monoclinic Y-Mg-Ni compound YMg₃Ni (space group No. 11)
functional: r2SCAN+rVV10
density: 3.48 g/cm³
energy above competing phases: 24 meV/atom
cohesive energy: 3.08 eV/atom
states at Fermi level: 0.41 per eV per atom

rhombohedral Y₂SiTe (space group No. 166), (101̄4)-oriented surface
functional: RPBE
adsorption energy of C by RPBE: 2.46 eV

trigonal ZrP₂O₆F₂ (space group No. 164), (0001)-oriented surface
functional: r2SCAN+D4
ionization energy: 8.31 eV

Y3Rh2In3 (space group P-62m)
functional: r2SCAN
volume: 22.8 Å³ per atom

spinel Y₂CdS₄, (311)-oriented surface
functional: r2SCAN
surface energy: 0.74 J/m²

Ca2MoO5 (space group C2), interstitial Na
functional: the study of a defect in HSE06 (with r2SCAN's lattice and size correction)
defect's donor level by HSE06, below the conduction-band bottom: 0.80 eV
defect's deepest level by HSE06, from the nearer band edge: 0.80 eV

SrInAlTe4 (space group P4/nbm)
functional: r2SCAN
bulk modulus: 24 GPa

V2Ru3Si (space group Cmmm), (100) surface
functional: r2SCAN
work function: 4.56 eV

LaCo2Ga5 (space group Immm)
functional: the RPA on formation and cohesion (on r2SCAN's orbitals)
remark: from ferromagnetic hcp Co
formation energy by the RPA: -0.44 eV per atom

orthorhombic La-Ag-Zn compound La₂AgZn₅ (space group No. 63)
functional: r2SCAN
formation energy: -0.35 eV per atom

rhombohedral CsMo₆Te₇ (cesium molybdenum telluride) (space group No. 148), (213̄1)-oriented surface
functional: RPBE
surface energy: 0.10 J/m²

tetragonal Sr-Cu-Al compound Sr₂CuAl₇ (space group No. 115)
functional: r2SCAN+rVV10
volume: 21.2 Å³ per atom

orthorhombic TiVB₄ (titanium vanadium boride) (space group No. 71)
functional: r2SCAN
remark: 91% if the elements aren't told apart
share of the equilibrium shape on its main form of face: 64 %

trigonal SrBiSbO₆ (space group No. 149)
functional: an optimally tuned hybrid (PBE-based)
tuned share of exact exchange at short range: 22.9 %
spread of the Wannier function that it's tuned on: 0.94 Å²

tetragonal Zr₂TiO₆ (zirconium titanium oxide) (space group No. 136), scandium incorporated on the zirconium sublattice
functional: r2SCAN, against HSE06's band edges
defect's deepest level, from the nearer band edge: 0.50 eV
dopant acceptor level above the valence-band top: 0.50 eV

La2GaTe (space group Cmcm)
functional: HSE06
calculated band gap: 0.00 eV